DFT results

Al3 N6 Sc2 Y1 in P2/m by optB88-vdW (remark: doubtful: it includes the strain energy of another functional's geometry) → ΔE_mix vs. P2/m YSc5N6 and P2/m YAl5N6 143.2 meV per atom